With r2SCAN, we obtain for a (1 0 0)-oriented surface of Ca2Au2Al (C2/c) (4.9-Å-thick slab) a ⟨dNN⟩ of 2.732 angstrom, a film thickness measured between the outermost atomic centers of 3.031 angstrom and a shortest interatomic distance of 2.596 angstrom.